{"compound": "Cu (111), bare", "system": "reaction C2H5O* + H2 → EtOH + H* at a full inhibitor layer of ethanol (bound by EtOH → C2H5O* + ½ H2; 4.7 per nm²), 1.48 nm² supercell, gas pressure 10 Pa", "method": "transition-state theory on rev-vdW-DF2//r²SCAN+rVV10", "remark": "r2SCAN+rVV10 missed its lab check on layers' densities and losses", "Arrhenius activation energy of the reaction from the adsorbed state (250 °C) [eV]": 0.44, "log10 of the rate constant of the reaction from the adsorbed state in s⁻¹ (250 °C)": 5.4, "log10 of the reverse rate constant in s⁻¹ (250 °C)": 5.4, "Arrhenius activation energy of desorption of the gaseous product (250 °C) [eV]": 0.36, "log10 of the rate constant of desorption of the gaseous product in s⁻¹ (250 °C)": 13.0, "log10 of the reaction probability per collision (250 °C)": -7.0}
{"compound": "bare (100) face of TiN", "system": "reaction W(CO)6 → W(CO)5* + CO*, 1.16 nm² supercell, gas pressure 10 Pa", "method": "transition-state theory on r²SCAN+rVV10", "remark": "this method missed its lab check on sticking probabilities", "Arrhenius activation energy of the reaction from the adsorbed state (250 °C) [eV]": 0.56, "log10 of the prefactor of the reaction from the adsorbed state in s⁻¹ (250 °C)": 13.7, "log10 of the rate constant of the reaction from the adsorbed state in s⁻¹ (250 °C)": 8.3, "log10 of the reverse rate constant in s⁻¹ (250 °C)": 7.1, "log10 of the forward rate per site in s⁻¹, ignoring the reverse reaction (250 °C)": 4.1}